DFT results

clean TiN (100) facet, tricarbonyl(trimethylenemethane)ruthenium adsorbed on a full inhibitor layer of bis(dimethylamino)dimethylsilane (bound by SiMe2(NMe2)2 → SiC4H12N* + C2H6N*; 1.1 per nm²), less one molecule per cell,, 1.78 nm² periodic slab, gas held at 10 Pa by transition-state theory on optB88-vdW//r2SCAN+rVV10 (remark: not checked against measurements; its electronic state is in doubt; the adsorbed precursor has a lower state, perhaps behind a barrier; with estimated vibrations) → log10 of the equilibrium fractional coverage by the intact molecule, ignoring reactions (250 °C) -6.2
amorphous Si3N4 with 4.3 NH2 and 4.3 NH per nm², etch step (*N)3Si(OH) + H2O(g) → (*N)2Si(OH)2 + *NH (H2O breaking the Si-N back bond, with a neighbouring group of the surface as the proton's relay), at the Si that starts bonded to O at 1.65, N at 1.74, N at 1.75 and N at 1.77 Å, whose 1.75 Å bond breaks, 1.16 nm² cell by rev-vdW-DF2//r2SCAN+rVV10 (remark: r2SCAN+rVV10 missed its lab check on barriers; its edge-sharing tetrahedra may be unusually reactive; one patch of a glass that a learned potential made; one site of one small amorphous model; the surface is metastable, as it has a lower form) → activation barrier (from the adsorbed state) 2.17 eV, transition-state energy (relative to the separated reactants) 1.63 eV, reverse barrier 2.18 eV
amorphous InGaZnO_x (In/Ga/Zn molar ratio 10/1/1), H atom (of a hydroxyl; nearest O at 0.982 and 1.83 Å; its O has In at 2.18 Å (which has 5 O), In at 2.19 Å (5 O)) at interstitial H (charge +1; as a hydroxyl; nearest metals In at 2.6 Å, In at 2.6 Å, In at 3.0 Å, In at 3.1 Å and In at 3.2 Å) by LAK on r2SCAN geometries (remark: such values missed their lab check, which had only other elements; a learned potential made the glass; includes a lasting rearrangement of the glass) → quadrupole coupling C_Q of ²H 0.240 MHz, field-gradient asymmetry η 0.08
6-atom iridium nucleus on the clean α-MoO$_3$(010) surface, most stable configuration found, no reaction with the surface by rev-vdW-DF2 (remark: the same calculation in r2SCAN+rVV10 missed its lab check) → binding energy per atom against isolated adatoms (positive if bound) 0.80 eV, energy to detach one atom as an isolated adatom 1.04 eV, energy per atom relative to the bulk metal 2.36 eV, binding energy per atom against free atoms (positive if bound) 5.35 eV, energy to split into adsorbed clusters of 3 and 3 atoms 1.98 eV
bixbyite In$_2$O$_3$, hydrogen–vacancy defect pair (H$_\text{i}$–V$_\text{O}$), total magnetic moment 1 μB for q = +2 and 0 μB for q = +1, metastable configuration at q = +1 by DD-r2SCAN (remark: one charge is never the lowest (negative U); the pair isn't bound at some charges; such values missed their lab check) → vertical photoionization energy (electron release from charge +1) 1.21 eV
YSi (space group Cmcm), randomly placed Y vacancies, 6.2 per 100 lattice sites, or 12% of the Y sites, atoms at rest, averaged over directions by r2SCAN + Kubo-Greenwood on PBEsol geometries (remark: not checked against measurements) → residual resistivity 164 μΩ cm, residual resistivity per defect concentration 26 μΩ cm per % of sites
bare Pt(111), one impact of a neutral 6.8 eV Xe atom, incident at 30° from the normal, on a line that passes 1.73 Å from Pt at the top and 1.21 Å from Pt at the top, slab at 0 K by r2SCAN molecular dynamics (remark: one trajectory, not a mean) → kinetic energy of the atoms that stay (at the run's end, after 407 fs) 1.92 eV, gain in potential energy (at the run's end, after 407 fs) 1.32 eV, energy carried off by the damping that stands for the surrounding solid (at the run's end, after 407 fs) 1.09 eV
substitutional palladium on an tantalum site in a-Ta$_2$N, mean across local environments, one per site by PBEsol on r2SCAN geometries (remark: not checked against measurements; a learned potential made the glass; some hops differ from the host atom's; only 1 site gave a value; sites were chosen for an easy hop of the host's atom) → binding energy to a neighbouring Ta vacancy (positive if they attract) 0.16 eV, activation energy of the vacancy hop relative to Ta's own (barrier difference less binding) -0.43 eV
c-BN, fluorine-on-nitrogen substitution, each chemical potential set to the energy per atom of the pure element by r2SCAN with HSE06 band edges (remark: not checked against measurements) → formation energy with Fermi level in mid gap 3.49 eV, most stable charge with Fermi level in mid gap 2 e
Co(CH$_3$)Cl···Al(CH$_3$)$_2$Cl product complex formed by gas-phase ligand exchange between CoCl$_2$ and Al(CH$_3$)$_3$, on the quartet potential energy surface by ωB97X-D3(BJ) → Co-Cl distance (bond that the reaction breaks) 2.32 Å, Co-Cl Mayer bond order (bond that the reaction breaks) 0.55, Al-C distance (bond that the reaction breaks) 4.95 Å, Al-C Mayer bond order (bond that the reaction breaks) 0.00, Co-C distance (bond that the reaction forms) 1.95 Å, Co-C Mayer bond order (bond that the reaction forms) 1.09
free sheet of graphene, one impact of a neutral 35 eV Ar atom, incident at 90° to the surface plane, undeflected path 1.10 Å from one C and 1.11 Å from a second, both in the topmost layer, target temperature 0 K, depth increasing inward from the highest host atom by r2SCAN molecular dynamics (remark: one trajectory, not a mean) → kinetic energy of the slab (at 1 fs) 0.00 eV, kinetic energy of the slab (at 6 fs) 0.00 eV, kinetic energy of the slab (at 11.1 fs) 0.08 eV, kinetic energy of the slab (at 16.7 fs) 1.76 eV, kinetic energy of the slab (at 19.5 fs) 4.24 eV, kinetic energy of the slab (at 27.1 fs) 12.82 eV
O interstitial in an W(110)/amorphous Al$_2$O$_3$/W(110) stack, 1.5 Å from the outermost atomic plane of the electrode at interface 2, 8.8×10¹³ cm⁻² by LAK (remark: one site in one model; not checked against measurements) → formation energy at the electrode's Fermi level (against O2 molecules) -4.19 eV
gas-phase dissociative ionization e⁻ + Hf(SiH3)(OMe)3 → Hf(SiH3)(OMe)2⁺ + OCH3 + 2 e⁻ by B2GP-PLYP-D3(BJ)//ωB97X-D3(BJ) (remark: not checked against measurements) → thermochemical threshold energy at 0 K 11.51 eV
stack of two antiparallel PtS$_2$ monolayers slipping from the AbC AcB to the AbC BaC stacking sequence, at 2 GPa vertical pressure, sites listed from the bottom up, capitals for anions by optB86b-vdW (remark: not checked against measurements) → lattice constant (fixed at the lone layer's) 3.544 Å, change in the electrostatic potential step (vacuum above minus below) -271.2 mV, switchable 2D polarization (half the magnitude of the change in the vertical dipole per area) 1.201 pC/m, 2D elastic constant C11 of one layer 86.7 N/m, 2D elastic constant C12 of one layer 24.2 N/m
cleavage of the Ge–H bond in the SiGe cluster model Ge(GeH$_3$)$_2$(SiH$_3$)-H by aqueous F⁻, adduct-free direct pathway, 1 M etchant, 3 added explicit waters by ωB97M-V/C-PCM//B3LYP-D4 (remark: this method missed its lab check; ωB97M-V's barriers for Ge and SiGe are far above those from measured etch rates) → Gibbs energy barrier at 25 °C (largest rise from the reactants or any minimum reached first) 176.3 kJ/mol, log10 of the Eyring rate per bond in s⁻¹ (25 °C, 1 mol/L of etchant) -18.1
La substituting for Hf paired with an O vacancy at the 180° domain wall on (100) in polar orthorhombic (Pca2₁) HfO$_2$, X$_2$^- mode keeps its sign across the DW, polar layers unshifted, q = +1, pair at (0, 0, 0) and (0.25, -0.25, -0.25) in the nonpolar reference cell, O_3c site, 1 pair/51 Å² of DW by r2SCAN+rVV10 (remark: not checked against measurements; the wall slides freely from some places; the fixed cell favours places midway through a step; the wall is held partway through a step, so it depends on the defects' spacing; uncorrected for its images' field, which can attract the wall) → binding energy to the wall (positive if they attract) 0.183 eV
bare Si(100), with buckled dimers (p(2×2)), C atom (bonded to 2 C and N) of intact adsorbed aniline, coverage 0.85 per nm² by r2SCAN ΔSCF on r2SCAN+rVV10 geometries (remark: not checked against measurements; less sure, as electrons probably drifted into a level that the hole pulls down) → core-level C 1s binding-energy shift (relative to C bonded to N and 2 C in gaseous aniline) -0.49 eV, final-state (screening) part of the C 1s shift (relative to C bonded to N and 2 C in gaseous aniline) -2.29 eV
an interstitial H2 molecule in amorphous InGaZnO4 of low density (4.75 g/cm³), Fermi level at the conduction band minimum, against H2 gas by DD-PBE0 (remark: a learned potential made the glass; not checked against measurements) → standard deviation over sites beside voids of the formation energy (charge 0, where H2 stays whole) 0.03 eV
gaseous WSF3, name: trifluorosulfidotungsten by B2GP-PLYP-D3(BJ)//ωB97X-D3(BJ) (remark: not checked against measurements) → vertical ionization energy 8.65 eV, adiabatic ionization energy 7.83 eV, vertical electron affinity 1.39 eV, adiabatic electron affinity 2.25 eV, anion vertical detachment energy 3.04 eV
isolated system of one neutral silver atom and one neutral mercury atom, lowest-energy electronic state found by scalar-relativistic r2SCAN → highest occupied orbital energy (0.9 Å apart) -5.57 eV, highest occupied orbital energy (1 Å apart) -6.29 eV, highest occupied orbital energy (1.1 Å apart) -5.54 eV, highest occupied orbital energy (1.2 Å apart) -5.52 eV, highest occupied orbital energy (1.3 Å apart) -4.27 eV, highest occupied orbital energy (1.4 Å apart) -3.58 eV
amorphous InGaZnO_x (In/Ga/Zn molar ratio 1/1/2), Zn atom (with a share of the trapped electrons; neighbours O at 1.91, 1.95 and 2.02 Å; nearest metal In at 2.60 Å; 2.06 Å from the defect) at an O vacancy holding one H (charge -1; as H on metal; the missing O was bonded to 2 Ga and 1 Zn; nearest metals In at 1.8 Å, Zn at 2.1 Å, Ga at 2.7 Å, In at 3.0 Å and Ga at 3.1 Å) by r²SCAN (remark: such values missed their lab check; a learned potential made the glass; it may ionize in a larger cell; metals trap two of the electrons, and in HSE06 such forms are almost never as stable as charge +1) → quadrupole coupling C_Q of ⁶⁷Zn 23.6 MHz, field-gradient asymmetry η 0.34
SiH$_3$N(CH$_3$)$_2$* on Ni/Si-terminated NiSi(111) precovered with 1.7 CH$_2$CHCH$_2$/nm², 1.16 nm² surface supercell by optB88-vdW//rev-vdW-DF2 (remark: the same calculation in rev-vdW-DF2 missed its lab check on clean surfaces; an adsorbed state may be short-lived) → adsorption energy (negative if bound) -0.86 eV
H-covered Si$_{0.5}$Ge$_{0.5}$(100) surface (2×1, 1 H on each dimer atom), etch step (*Ge)2(*SiH)GeH + F(g) → (*Ge)2(*SiH)Ge• + HF(g) (F• taking H), 1.22 nm² supercell by HSE06-D3(BJ)//r2SCAN+rVV10 with a CCSD(T) cluster correction (remark: not checked against measurements; one random arrangement of the alloy) → reaction energy (from the separated reactants to the separated products) -2.75 eV, reaction energy (from the separated reactants to the adsorbed products, before desorption) -2.90 eV, desorption energy of the gaseous product 0.15 eV
a free-standing (100) film of 6 cation layers cut from polar orthorhombic (Pca21) HfO2, polar axis c, with 4 H2O taken up on each face per 25 Å² cell by LDA on r2SCAN+rVV10 geometries (remark: not checked against measurements; some molecules are loosely bound and turn easily; sensitive to the arrangement of H) → magnitude of the difference between its faces' vacuum levels 0.01 eV
atomic O on the Al-terminated γ-TiAl(110) surface, indices of the four-atom cell, 1.5 O atoms/nm², most stable site by rev-vdW-DF2 → largest displacement of a host atom 0.13 Å, strain energy of the host lattice 0.16 eV
Si-Si bond oxidation by H$_2$O$_2$ in water (silicon cluster model Si(SiH$_3$)(OH)F-SiH$_3$), stepwise oxidative pathway, 1 M etchant, 3 added explicit waters by ωB97M-V/C-PCM//B3LYP-D4 (remark: this method missed its lab check) → Gibbs energy of the reactant complex relative to the separated reactants (25 °C) 22.8 kJ/mol, Gibbs energy of the intermediate relative to the separated reactants (adduct, 25 °C) 56.9 kJ/mol, Gibbs energy of the second transition state relative to the separated reactants (Si-O forms, Si-Si breaks, O-O breaks and H transfer, 25 °C) 91.3 kJ/mol, Gibbs energy of the product complex relative to the separated reactants (25 °C) -533.3 kJ/mol
cleavage by aqueous HF$_2$⁻ of the Si–O bond in the PSG cluster model Si(OH)$_3$-OPO(OH)$_2$, 3 additional explicit water molecules, 1 M etchant, associative mechanism by PBE0-D3(BJ)/SMD//B3LYP-D4 (remark: this method missed its lab check; the change with temperature is unreliable) → log10 of the Eyring rate per bond in s⁻¹ (80 °C, 1 mol/L of etchant) 7.5
shorted metal-ferroelectric-metal structure of Pca2_1 HfO$_2$(111) with Mo-terminated MoN(0001) as top and bottom electrodes, 6 cation planes thick, NiAs-type MoN strained to fit the film, abrupt single-domain model, polarization counted from cubic fluorite, at the interface that the polarization points away from by r2SCAN+rVV10 (remark: not checked against measurements; the electrode is strained by up to 5.9%) → distance from the film's outermost cations to the electrode's first plane 2.86 Å, buckling of the electrode's first plane 0.23 Å, Bader charge of the nearer half of the electrode 2.09 e/nm², mean Bader charge of the film's outermost O -1.28 e, greatest height of the film's O beyond its outermost cations 1.16 Å
hexagonal Co (space group No. 194), F in an interstitial site at an edge ⟨a⟩ dislocation on the prismatic plane, 1/3⟨11-20⟩(1$\bar{1}$00) slip system, line direction ξ = [0001], 1 defect per 8.2 Å of line length by RPBE (remark: an electronic state is unsure) → Löwdin charge of F (at the core) -0.58 e
4H-SiC (space group No. 186), nickel interstitial, 4H polytype, charge +1, spin 1/2, about Cs symmetry, nucleus: Si with 4 C at 1.85 to 1.89 Å, 3.79 Å from the atom with the most spin, mean of 2 alike by HSE → net spin on the atom (in its Voronoi cell) 0.009 electrons, net s spin on the atom (in its PAW sphere) 0.002 electrons, net p spin on the atom (in its PAW sphere) 0.006 electrons, net d spin on the atom (in its PAW sphere) 0.002 electrons
the reaction AlF2* → AlF* + F* on Al/Rh-terminated RhAl(110) by r2SCAN+rVV10//rev-vdW-DF2 (remark: this method puts whole depositions too far uphill) → reaction energy (each species adsorbed separately) 0.71 eV
gas-phase reaction e + GeH$_3$(NCO) → NCO⁺ + GeH$_3$ + 2e by r2SCAN-D4//ωB97X-D3(BJ) (remark: not checked against measurements) → thermochemical threshold energy at 0 K 15.72 eV